Simulation summary

According to HISS, a Si dangling bond (backed by three O) with added OH near the interface of SiO2 on Si(001) (model 2) (2.6 Å into the amorphous SiO2 from interface 1) (remark: one site in one model; the site was built around H, so may be tight; a lower structure may be missing; its depth differs with its charge; not checked against measurements) has a binding energy with respect to a gas-phase OH radical, positive when bound, with charge q = 0 before and after of 6.04 eV, a binding energy (positive if bound) relative to a free OH radical, Fermi level at mid-gap of Si of 6.04 eV and an energy released on binding a free OH radical, Fermi level at the conduction band minimum of Si of 6.04 eV.